formula  symmetry  case  method  remark  defect formation energy [eV]
KScSe2  R-3m  neutral H interstitial, 28-atom cell, from the pure elements  vdW-DF-cx  doubtful: it includes the strain energy of another functional's geometry  1.66
CsCl-type PdCa  -  neutral Va_Pd center, calcium-rich, 32 atoms/cell  r²SCAN+rVV10  -  -0.18
Mo4NbSSe9  -  neutral Va_Se center (site 2 of 5) in a sheet, 30-atom cell, chemical potentials of the pure elements  r²SCAN+SOC  doubtful: it includes the strain energy of another functional's geometry  2.85
GaIn5NAs5  P1  neutral Ga_In center (site 5 of 5), 24-atom cell, chemical potentials of the pure elements  HSE06  -  -0.37
ordered W0.75Mo1.25N  Pmm2  neutral Va_N center (site 2 of 4), 24-atom cell, chemical potentials of the pure elements  r²SCAN  -  0.72
Ta2CN  Cmc2_1  neutral Va_Ta center, 32-atom cell, chemical potentials of the pure elements  PBEsol  -  4.47
ordered GaP0.25As0.25Sb0.5  R3m  neutral As_Ga center (next to 3 P and 1 Sb), 32-atom cell, chemical potentials of the pure elements  r²SCAN  -  1.87
VAlSrO5  C2/c  neutral Va_O center (4-fold site), 32-atom cell, chemical potentials of the pure elements  PBEsol  -  5.89
Ga2Cu4ZrSc  P-6m2  neutral Va_Cu center (next to 4 Cu, 3 Ga, 3 Sc and 1 Zr), 32-atom cell, chemical potentials of the pure elements  MACE-MPA-0 (machine-learned potential)  -  0.95
ordered Mg0.5Cd0.5Se0.75Te0.25  R3m  neutral Va_Cd center (next to 4 Se), 32-atom cell, chemical potentials of the pure elements  MACE-MPA-0+D3(BJ) (machine-learned potential)  -  2.03
HInO2  P213  neutral In vacancy, 64-atom cell, from the pure elements  PBEsol  doubtful: the cell isn't fully relaxed  8.37
ordered Cd0.5Zn0.5In2O4  C2/m  neutral Zn_i center, 28-atom cell, chemical potentials of the pure elements  PBEsol  -  1.53